[PET-MAD-S 1.6 (machine-learned potential)] Ga3AsSb2 (P3m1), (11-20) face, 8.5 Å thick layer: E_surf = 0.55 J/m^2
[HSE06 hybrid DFT] ScSbSe2Te (R3m), free-standing 2D crystal, layer count 1 (remark: doubtful): CBM depth below vacuum = 3.92 eV
[DFT (PBEsol)] HfZrGe2O8 (P422): enthalpy of formation = -2.63 eV/atom
[DFT-LDA] Ni, (111) face, 6.1 Å thick layer: electron work function = 5.12 eV; vs experiment: work function = 5.22 eV (fcc, single crystal, (111) face, thermionic emission)
[PET-MAD-S 1.6 (machine-learned potential)] MoSiC2 (P63mc): compression modulus = 213 GPa
[PET-OMat-S (machine-learned potential)] Si3Ge2C (Pm): mixing enthalpy with respect to Pm SiGe and Pm SiC = 136.9 meV/atom
[DFT (PBEsol)] MnAlGe, slab model of the (100) surface, thickness ≈ 8 Å, Hf substituted for the outermost Mn: calculated energy gap = 0.00 eV
[PET-OMat-S (machine-learned potential)] RuIr (P4/mmm), (110) face, 9.5 Å thick layer: E_surf = 3.13 J/m^2
[DFT-LDA] Zn3SSeTe (P3m1), I dopant on a Se site, sublattice concentration 1/4: calculated widest gap in the density of states around E_F = 0.371 eV, calculated energy gap between occupied and unoccupied states = 0.000 eV
[DFT (PBE)] ilmenite-type LiTaO3 (R-3): ⟨ε_∞⟩ = 4.124, isotropically averaged refractive index n(λ → ∞) = 2.031, optical anisotropy Δn (n_e − n_o) = -0.364; vs experiment: LiTaO3 (R3c): electronic permittivity = 4.527 (single crystal, along c, 300 K, polarized infrared reflectivity), refractive index = 2.176 (single crystal, n0), size of the birefringence = 0.006 (single crystal, at 589 nm)
[r2SCAN meta-GGA] elpasolite Rb2NaYF6 (Fm-3m), Sc dopant on an Y site, sublattice concentration 1/4 (remark: doubtful): ΔV_atom/V_atom = -1.897 %
[HSE06 hybrid DFT] t-Se, substitutional Sb, +1.6% (0001) epitaxial strain, dopant fraction 1/27 (remark: doubtful): net magnetic moment of the simulation cell (spin only) = 1 μB